[rev-vdW-DF2] unpassivated (110) face of rutile-structured SnO2, ordered monolayer of the carboxylic acid C12H24O2 (R-COOH → RCOO* + H*, R = undecyl, H* on a surface anion) (remark: this kind of calculation missed its lab check; sensitive to the slab's thickness; at one density or more, not every molecule is bonded to the surface; at one density or more, protons moved, so the layer isn't quite the equation's product): packing density with the lowest energy per molecule among 2.33, 3.11 and 4.66 = 2.33 molecules/nm²
[LAK on r2SCAN geometries] amorphous In-Zn-O with In:Zn = 2:1, O atom (bonded to 2 In and 2 Zn; 2.83 Å from the defect) at an O vacancy holding two H (charge 0; as two H on metals; the missing O was bonded to 4 In; nearest metals In at 2.1 Å, In at 2.3 Å, In at 2.4 Å, In at 2.8 Å and Zn at 3.7 Å) (remark: such values missed their lab check; a learned potential made the glass): oxygen-17 quadrupolar coupling C_Q = 3.85 MHz
[DD-RSH-CAM] α-arsenic(III) telluride (C2/m, #12), interstitial Pt atom (Pt_i) (remark: a lower state may be missing; a further charge may be stable; this method missed its lab check): lower limit of the stable charge states = 0.00 e
[DD-PBE0 on HSE06 geometries] 3C-carborundum (F-43m, #216), Mn on the Si site (Mn_Si), 3C, Q = +1, S = 1, pseudo-Td symmetry (remark: may be spin-contaminated): N↑ − N↓ summed over all C atoms = -0.57 electrons, N↑ − N↓ summed over all Mn atoms = 2.44 electrons, N↑ − N↓ summed over all Si atoms = 0.13 electrons
[r2SCAN with HSE06 band edges] cubic Sc2O3, Na substitutional on Sc, 8a site, CN = 6 (O), d_avg = 2.12 Å (remark: the carriers may be the host's own; a charge may not be stable; a further charge may be stable): highest stable charge state = 2 e
[r²SCAN] amorphous Ga-Zn-O with Ga:Zn = 1:5, O atom (bonded to 1 Ga and 3 Zn; 2.66 Å from the defect) at an O vacancy holding one H (charge -1; as H on metal; the missing O was bonded to 1 Ga and 3 Zn; nearest metals Ga at 1.6 Å, Zn at 1.7 Å, Zn at 2.1 Å, Zn at 2.2 Å and Zn at 3.0 Å) (remark: such values missed their lab check; a learned potential made the glass; it may ionize in a larger cell; metals trap two of the electrons, and in HSE06 such forms are almost never as stable as charge +1; the sign means little, as η is near 1): oxygen-17 quadrupolar coupling C_Q = 2.94 MHz, EFG asymmetry parameter η = 0.92
[LAK on r2SCAN geometries] amorphous InGaZnO4 of low density (5.53 g/cm³), O atom (bonded to 1 In, 1 Ga and 1 Zn; 3.48 Å from the defect) at two interstitial H from a split H2 (charge 0; as one H on metal and a hydroxyl; the metals nearest to either H are Zn at 1.7 Å, Zn at 1.7 Å, Zn at 2.3 Å, Ga at 2.4 Å and Ga at 2.6 Å) (remark: such values missed their lab check; a learned potential made the glass): oxygen-17 quadrupolar coupling C_Q = 5.16 MHz
[r²SCAN] amorphous In-Ga-O with In:Ga = 1:5, Ga atom (bonded to 4 O; 3.59 Å from the defect) (the higher in coupling of 2 such) at an O vacancy holding one H (charge +1; as H on metal; the missing O was bonded to 3 Ga; nearest metals Ga at 1.9 Å, Ga at 2.1 Å, Ga at 2.4 Å, Ga at 3.4 Å and Ga at 3.6 Å) (remark: such values missed their lab check; a learned potential made the glass; includes a lasting rearrangement of the glass): quadrupole interaction constant C_Q of the ⁷¹Ga nucleus = 24.1 MHz, EFG asymmetry parameter η = 0.34
[ωB97M-V//ωB97X-D3(BJ)] gas-phase dissociation LaH(OEt)2⁺ (rearranged) → La(OEt)2 + H⁺ (remark: not checked against measurements): ΔE of dissociation at 0 K = 9.49 eV
[HSE06 ΔSCF on r2SCAN+rVV10 geometries] OH-terminated m-ZrO2(-111) (4.5 bridging OH nm⁻²), N atom (bonded to 2 C and Si, and to Zr of the surface) of intact adsorbed SiH2(NEt2)2, surface coverage 0.75 nm⁻² (remark: not checked against measurements; a bond of the surface opens): core-level N 1s binding-energy shift relative to N bonded to 2 C and Si in gaseous SiH2(NEt2)2 = -0.41 eV
[HSE06 ΔSCF on r2SCAN geometries] amorphous 1:2:1 indium-gallium-zinc oxide, O atom (neighbours Ga at 1.81 Å (which has 4 O), In at 2.07 Å (4 O), In at 2.42 Å (6 O); 2.03 Å from the defect) at an O vacancy (charge +2; the missing O was bonded to 1 In and 2 Ga; nearest metals Ga at 2.0 Å, In at 2.4 Å, Ga at 3.0 Å, Ga at 3.1 Å and Ga at 3.2 Å) (remark: not checked against measurements; a learned potential made the glass; without the cell's charged background, about 0.2 eV higher per unit of positive charge): O 1s chemical shift in binding energy, referenced to the average of all O sites in the defect-free film = -0.30 eV
[GGA-PBEsol] rock-salt tantalum monocarbide, Nb on the Ta site next to a Ta-site vacancy (Nb_Ta–V_Ta), at the global minimum of its migration energy profile (remark: a rival form or path lies close; not checked against measurements): Ω_rel = -2.5 Å3
[r2SCAN+rVV10] otherwise clean GaAs(110), reaction PH3(g) + Cl* → PH2* + HCl(g) (exchange with a surface group; the molecule's H atom bonds to the surface group's Cl atom, and the rest of the molecule stays on the surface) at a surface Ga atom, a neighbouring As bears H, 1.35 nm² cell (remark: not checked against measurements): binding energy before reaction (negative if bound) = -1.06 eV, E(separated products) − E(separated reactants) = 1.03 eV, reaction energy to the adsorbed product state, referenced to the separated reactants, before desorption = 0.62 eV, desorption energy of the volatile product = 0.41 eV
[r2SCAN+rVV10] H-terminated Si(100)-(2×1) (one H per dimer atom), etch step H2O2(g) → H2O (near the surface, with no covalent bond to it) + O (on the site's neighbour Si and the site's own Si), with the surface's Si-Si (the named bond) parted (the first reaction of H2O2 near the Si-Si back bond of (*Si)2(*SiH)Si(OH)), lateral cell size: 1.18 nm²: change in outward dipole moment per cell from the initial surface to the transition state = -0.11 e Å, out-of-plane dipole change per cell with the reaction products still adsorbed (relative to the surface before reaction, positive outwards) = 0.10 e Å
[r²SCAN] amorphous 5:1:6 indium-gallium-zinc oxide, 11 non-hydroxyl O atoms (those within 4 Å of the defect) at interstitial H (charge -1; as a hydroxyl; nearest metals Zn at 2.6 Å, In at 2.7 Å, Ga at 2.8 Å, Zn at 2.8 Å and In at 2.8 Å) (remark: not checked against measurements; a learned potential made the glass; it may ionize in a larger cell; metals trap two of the electrons, and in HSE06 such forms are almost never as stable as charge +1; without the cell's charged background, about 0.2 eV higher per unit of positive charge): site-averaged initial-state O 1s CLBE shift relative to the same sites without the defect = -0.02 eV
[harmonic transition-state theory on RPBE//rev-vdW-DF2] the reaction NH* + O* → OH* + N* on Sc/Si-terminated ScSi(010) (axes c < a < b): lg(k_rev/s⁻¹) at 300 °C, site-normalised, unit coverages = 12.2
[r²SCAN] zinc blende GaN with Zn on 25% of the cation sites and Ge on 25% of the cation sites, stress-free, one quasi-random Ga24Zn12Ge12N48 cell (remark: not checked against measurements): a-axis lattice constant = 4.506 Å
[HSE] cubic Al4AsSb3 (P-43m, #215), interstitial Zn atom (Zn_i), atomically ordered alloy (remark: a charge may not be stable; a lower state may be missing; spin-orbit coupling matters here, and is left out; this method missed its lab check): (2+/+) double donor level above the valence band = 0.20 eV, (2+/+) double donor level below the conduction band = 1.22 eV
[r2SCAN on HSE06 geometries] HfZrO4 (Pc), Ga on Hf's site next to Ta on Hf's site, polar orthorhombic phase, Hf and Zr in alternate (001) planes, charge -1, spin 1/2, about C1 symmetry, nucleus: O with 1 Ta at 2.11 Å, 2 Zr at 2.13 to 2.26 Å and 1 Hf at 2.27 Å, 2.11 Å from the atom with the most spin: oxygen-17 quadrupole coupling constant (QCC) = 0.89 MHz, net spin within the atom's Voronoi cell = 0.039 electrons
[HSE06 on r2SCAN geometries] amorphous 5:1:3 indium-gallium-zinc oxide, In atom (bonded to 6 O; 3.61 Å from the defect) at interstitial H (charge +1; as a hydroxyl; nearest metals Zn at 2.6 Å, In at 2.6 Å, In at 2.7 Å, In at 2.7 Å and In at 2.8 Å) (remark: such values missed their lab check, which had only other elements; a learned potential made the glass): ¹¹⁵In quadrupole coupling C_Q (eQV_zz/h) = 263 MHz
[r2SCAN+rVV10] AlEt3 adsorbed on Ge(100)-(2×1), with one OH and one H on each dimer, and every OH on the same side of the row, adsorbed without dissociation, 0.78/nm² (remark: at best metastable, as a reacted form is lower in r2SCAN+rVV10): energy cost of deforming the surface to its adsorbed geometry = 0.18 eV, molecular deformation energy on adsorption = 0.36 eV, E_int between the deformed adsorbate and surface = -2.20 eV, Ec^nl contribution to E_ads = -0.50 eV
[PBE0-D3(BJ)//ωB97X-D3(BJ)] bimolecular gas-phase O-transfer step from NiCl2 + N2O to NiOCl2 + N2 (remark: the same calculation in ωB97M-V missed its lab check on transition metals' reaction enthalpies): ΔH of reaction at 298 K = 96.0 kJ/mol
[LDA] scandium-doped HfO2, monoclinic P21/c polymorph, 6.25% cation-site substitution, 1.56% of O sites vacant as compensation, polar-phase (111) in-plane lattice, ε∥ = +1%, this phase in its lowest-energy epitaxial orientation, single quasirandom Hf30Sc2O63 supercell (remark: not checked against measurements): total energy difference with respect to the Pca2_1 ferroelectric film = 24.9 meV per formula unit
[PBEsol on r2SCAN geometries] cubic AlMo3 (Pm-3n, #223), Au on the Mo site (Au_Mo), chemical potentials bounded by the elemental phases or spontaneous vacancy formation, competing compounds not considered (remark: not checked against measurements): heat of solution of bulk gold at the Mo-rich limit = 1.72 eV, heat of solution of bulk gold at the Al-rich limit = 1.40 eV
[r2SCAN molecular dynamics] m-HfO2(-111) (bare, then O exchanged for 2 Cl, 3.1/nm²), recoil ejection of HfCl from the surface, outward-normal kick to the whole HfCl group incl. shared ligands, 4 Hf-O, 1 Hf-Cl and 1 Cl-Hf bonds to the surface, Hf 2.33 Å below the highest atom, 1.31 nm² cell, 0 K (remark: not checked against measurements): estimated outward kinetic energy of the ejected HfClO2 after a recoil of 25.31 eV = 1.36 eV, estimated outward kinetic energy of the ejected HfClO2 after a recoil of 28.02 eV = 4.43 eV
[r²SCAN] cubic AlSc (Pm-3m, #221), Ti diffusion by exchange with a vacancy, substitutional on the Sc site, paired with V_Sc: QTAIM (Bader) net atomic charge of Ti at the saddle point = 0.70 e, m_Ti at the TS = 0.92 Bohr magnetons, transition-state relaxation volume = -7.2 Å3, shortest Ti–Al separation in the transition-state geometry = 2.61 Å
[HSE06 on r2SCAN geometries] amorphous Ga-Zn-O with Ga:Zn = 2:1, O atom (bonded to 3 Ga; 2.86 Å from the defect) at interstitial H (charge -1; as a hydroxyl; nearest metals Ga at 2.5 Å, Zn at 2.5 Å, Ga at 2.5 Å, Ga at 2.7 Å and Ga at 2.8 Å) (remark: such values missed their lab check; a learned potential made the glass; metals trap two of the electrons): oxygen-17 quadrupolar coupling C_Q = 5.89 MHz
[binary-encounter-Bethe (BEB) theory on G0W0 levels//ωB97X-D3(BJ)] gaseous Se(tBu)Cl, name: (tert-butyl)chloroselenium (remark: not checked against measurements): energy of the electron-impact ionisation cross-section maximum = 68 eV
[PBE0-D3(BJ)//ωB97X-D3(BJ)] gas-phase ion-pair formation e⁻ + AsMe2(OSiMe3) → AsMe2⁺ + OSiMe3⁻ + e⁻ (remark: not checked against measurements): thermodynamic threshold energy at 0 K = 8.73 eV
[GGA-PBEsol] α-cristobalite SiO2(101) slab bearing 4.9 single silanols (≡Si-OH) per square nanometer of surface, band of the Ru-C stretch of CH bonded to two C and Ru (one mode per cell) at the reacting site before the step O-Ru(C5H5)* + H2O + H2O → O-Ru(OH)* + CpH + H2O (earlier: RuCp2 binds at O-H and loses Cp as CpH), slab model with a cell area of 1.6 nm² (remark: not checked against measurements; less sure, as it couples to atoms that were held; rough, from few k-points): sum of the two in-plane components of the infrared intensity per cell = 2.9 km/mol
[rev-vdW-DF2] Ir(MeCp)(chd) adsorbed on Ir(211) precovered with 7.7 CO per nm², 1.82 nm² cell, chd: 1,3-cyclohexadiene (remark: an adsorbate's ring lies on the surface, and has nearly left its metal): shortest Ir_ads–Ir_surf distance = 2.59 Å, nearest-neighbour C_ads–Ir_surf distance = 2.12 Å, longest carbon-carbon bond length in the adsorbate = 1.54 Å, longest Ir-C bond length in the adsorbate = 2.27 Å
[r2SCAN+rVV10] initially bare InP(110), after adsorbing 12.2 O per nm², 1.47 nm² cell (remark: a rebuilt layer, which a real surface needn't reach): ⟨q_Bader⟩ before modification, surface P sites taking up 4 added O = -0.82 e, post-modification mean Bader charge of surface P bound to 4 added O = 3.87 e